DFT results

At the DFT code (PBE) level, AlGa2InAs4 on Ga3InAs4 at +0.4% strain, cation first (remark: positive if it keeps its carrier in the second material) shows a conduction band discontinuity of 0.256 eV.
According to our DFT code (r²SCAN), GaInAs2 on GaAs at −0.4% strain, cation first (remark: positive if it keeps its carrier in the second material) has a conduction band discontinuity of -0.355 eV.
At the DFT code (LDA) level, cation-first Mg2Zn2Se3Te/In2PAs at −0.3% strain with As–Zn pairs (remark: positive if it keeps its carrier in the second material) shows a conduction band discontinuity of 0.407 eV.
At the DFT code (PBE) level, anion-initiated AlIn3P2As2 on Ga3InAs4 under −0.5% strain (remark: positive if it keeps its carrier in the second material) shows a conduction band discontinuity of 0.375 eV.
According to HSE06 with PBE spin-orbit shift and PBE potential alignment, cation-first MgZn3Se3Te/In2PAs at −0.3% strain with As–Zn pairs (remark: positive if it keeps its carrier in the second material) has a conduction band discontinuity of 0.312 eV.
According to HSE06 with PBE spin-orbit shift and PBE potential alignment, cation-first MgZn3Se3Te/In2PAs at −0.3% strain with As–Be pairs (remark: positive if it keeps its carrier in the second material) has a conduction band discontinuity of 0.283 eV.
According to VASP (LAK), the Ga3InAs4/GaAs heterostructure with a cation-first interface and −0.5% strain in GaAs (remark: positive if it keeps its carrier in the second material) has a conduction band discontinuity of -0.260 eV.
At the VASP (LAK) level, the Al2In2PAs3/AlGaAsSb heterostructure with a cation-first interface and +1.2% strain in AlGaAsSb (remark: positive if it keeps its carrier in the second material) shows a conduction band discontinuity of 0.300 eV.
According to our DFT code (PBE), anion-initiated AlIn3P3As on AlGa3As2Sb2 under −0.5% strain (remark: positive if it keeps its carrier in the second material) has a conduction band discontinuity of 0.189 eV.
At the DFT code (LDA) level, Mg2Zn2Se3Te on In2PAs at −0.3% strain, cation first, with As–Be pairs (remark: positive if it keeps its carrier in the second material) shows a conduction band discontinuity of 0.367 eV.